Q: What does r²SCAN give for Cd substituting for Zn in Zr3IrRhAuZn3 (P3) (1 in 9)?
A: The cell parameter a is 7.343 angstrom, the lattice parameter c is 3.365 angstrom, the average distance from the dopant site to its 4 nearest neighbors is 2.755 angstrom and the relative change in mean atomic volume is 1.203 %.